[harmonic transition-state theory on optB88-vdW//rev-vdW-DF2] reaction Ru(EtCp)(dmpd)* → Ru(cyclo[C(CHCH3)CHCHCHCH])(dmpd)* + H* on Ru(0001) precovered with 10.1 H per nm², 1.59 nm² cell, dmpd: 2,4-dimethylpentadienyl (remark: the same calculation in rev-vdW-DF2 missed its lab check on clean surfaces' barriers; the search may have missed a lower arrangement of the layer; any barrier to entering the layer is left out; may be too fast, as any rise to the separated fragments isn't counted): log10 of the reaction probability per collision from the gas (300 °C, if the layer doesn't block it) = 0.0
[harmonic transition-state theory on RPBE//rev-vdW-DF2] the reaction Mo(C6H6)(CO)3* → Mo(CO)3* + C6H6* on Mo(110) precovered with 11.4 O per nm², 1.75 nm² cell (remark: the layer has a lower arrangement that the search missed; the surface itself rearranges; the layer rearranges into a higher form than its reference, and a lower one may exist; only an estimate, as no saddle converged): log10 of the reaction probability per collision from the gas (300 °C, if the layer doesn't block it) = -40.2